Task: estimate the DFT (r2SCAN) result for AgPd₂Te₂ (C2/m, #12).
Answer: N(E_F) including spin-orbit coupling 0.70 per eV per atom

Q: What does hybrid DFT (HSE06) give for Na₃Sc₂RuO₆ (C2/m, #12)?
A: The theoretical band-gap energy is 2.12 eV.

Q: What does r2SCAN+rVV10 give for PbIrCl₆ (P1̄, #2)?
A: The electron density-of-states effective mass is 8.0 m_0, the electron effective density of states (Nc) at 300 K is 5.7e+20 cm^-3, the splitting between the lowest CB and the next like-spin CB is 0.03 eV, the hole effective mass m_p* is 2.0 m_0, the m*_DOS,h is 3.2 m_0 and the hole effective density of states (Nv) at 300 K is 1.5e+20 cm^-3.

Q: What does r2SCAN+rVV10 give for Cs4NaNp3Se8 (R-3m)?
A: The saturation magnetic polarisation J_s is 0.22 T and the spin polarization at the Fermi level is 100 %.

Q: What does r2SCAN+rVV10 give for C₁₃H₉CoNO₅ (C2/c, #15)?
A: The V_zz(N) is 5.31 ×10²¹ V/m², the EFG asymmetry (N) is 0.42, the modulus of the nitrogen nuclear quadrupole coupling e²Qq/h is 2.63 MHz, the highest nuclear quadrupole resonance frequency of nitrogen is 2.25 MHz, the V_zz(Co) is 10.1 ×10²¹ V/m² and the EFG asymmetry (Co) is 0.41.

Task: estimate the DFT (r2SCAN) result for CaMg₃Pd₂ (P6/mmm, #191) (remark: metallic, and in good metals electrons carry most of the heat).
Answer: ratio of bulk to shear moduli (K/G) 1.99, longitudinal speed of sound 4.82 km s⁻¹, v_t 2.65 km s⁻¹, average sound velocity 2.95 km s⁻¹, Debye temperature (Θ_D) 319 K and minimum lattice thermal conductivity κ_min 0.74 W/(m·K)

Q: What does DFT (r2SCAN) give for CsAc2F7 (Cmmm)?
A: The theoretical band-gap energy is 6.44 eV.

Task: estimate the DFT (r2SCAN) result for Ag₃Au₈Zn₂ (Cmmm, #65).
Answer: ρλ figure of merit along the worst transport axis 17.6 ×10⁻¹⁶ Ω m²

Q: What does hybrid DFT (HSE06) give for Mg₅CdO₆ (C2/m, #12)?
A: The theoretical band-gap energy is 4.55 eV.

Q: What does DFT (r2SCAN) give for SrPd₂GeSb (P4/nmm, #129)?
A: The Drude plasma energy ħΩ_p is 4.97 eV, the rms band velocity at the Fermi level is 6.43 ×10⁵ m/s, the resistivity–mean free path product (ρλ) is 13.4 ×10⁻¹⁶ Ω m², the smallest principal plasma frequency is 3.88 eV, the ω_p,max is 5.44 eV and the ρ_0λ along the best axis is 11.3 ×10⁻¹⁶ Ω m².

Task: estimate the r2SCAN+U result for Cs3AcNp2O9 (P-3m1).
Answer: V_zz(Ac) -8.42 ×10²¹ V/m² and EFG asymmetry (Ac) 0.00

Task: estimate the r2SCAN+rVV10 result for K₄ScNp₃S₈ (R3̄m, #166).
Answer: formation energy -1.96 eV per atom

Q: What does DFT (r2SCAN) give for ScAu2Al (P63/mmc)?
A: The V_zz(Sc) is -2.34 ×10²¹ V/m², the EFG asymmetry (Sc) is 0.00, the modulus of the scandium nuclear quadrupole coupling e²Qq/h is 12.5 MHz, the highest nuclear quadrupole resonance frequency of scandium is 2.67 MHz, the V_zz(Al) is 3.92 ×10²¹ V/m² and the EFG asymmetry (Al) is 0.00.

Q: What does r2SCAN+rVV10 give for Sr₃ZnGa (Cmcm, #63)?
A: The imaginary part of the interband dielectric function at 3 eV is 4.2 and the imaginary part of the interband dielectric function at 5 eV is 4.0.

Task: estimate the r2SCAN+U result for Gd2V2O7 (Fd-3m).
Answer: saturation magnetic polarisation J_s 0.18 T

Q: What does DFT (r2SCAN) give for BaVN3 (Cmcm)?
A: The 5p orbital population per Ba atom (occupied states) is 5.9, the E_F-referenced center of mass of the occupied Ba 5p partial DOS is -13.53 eV, the 3d orbital population per V atom (occupied states) is 3.4, the E_F-referenced center of mass of the occupied V 3d partial DOS is -3.87 eV, the 2p orbital population per N atom (occupied states) is 3.9 and the E_F-referenced center of mass of the occupied N 2p partial DOS is -4.71 eV.

Task: estimate the DFT (r2SCAN) result for ZrRhCuAl (F4̄3m, #216).
Answer: DOS at E_F 0.64 per eV per atom

Task: estimate the r2SCAN+rVV10 result for CaCuSbTe₃ (P2₁/m, #11).
Answer: DOS-weighted average of E − E_VBM over occupied Te 5s states -11.44 eV, 5p orbital population per Te atom (occupied states) 4.7 and DOS-weighted average of E − E_VBM over occupied Te 5p states -2.94 eV

Task: estimate the r2SCAN+U result for Li4PbCoO6 (C2).
Answer: formation energy -1.64 eV per atom

Task: estimate the hybrid DFT (HSE06) result for TlNO₃-III.
Answer: theoretical minimum direct band gap 4.59 eV, theoretical band gap with SOC 4.42 eV and theoretical direct band gap with SOC 4.42 eV

Q: What does r2SCAN+U+rVV10 give for MgV₆O₅F₁₉ (P1, #1)?
A: The 3d orbital population per V atom (occupied states) is 2.7, the DOS-weighted average of E − E_VBM over occupied V 3d states is -4.96 eV, the 2p orbital population per O atom (occupied states) is 4.6, the DOS-weighted average of E − E_VBM over occupied O 2p states is -3.97 eV, the 2p orbital population per F atom (occupied states) is 5.5 and the DOS-weighted average of E − E_VBM over occupied F 2p states is -4.63 eV.

Q: What does DFT (r2SCAN) give for Mg₂CuAl (P4mm, #99)?
A: The reflectivity at 450 nm is 81 %, the reflectivity at 550 nm is 80 %, the reflectivity at 633 nm is 81 % and the reflectivity at 650 nm is 81 %.

Q: What does DFT (r2SCAN) give for ScTi2Sb (Cmcm)?
A: The modulus of the antimony nuclear quadrupole coupling e²Qq/h is 49.9 MHz and the highest nuclear quadrupole resonance frequency of antimony is 15.0 MHz.

Task: estimate the DFT (r2SCAN) result for LaMgAu₂Al₂ (P3̄m1, #164).
Answer: reflection dip wavelength λ_dip 610 nm and reflectance at the local minimum of the reflection spectrum 46 %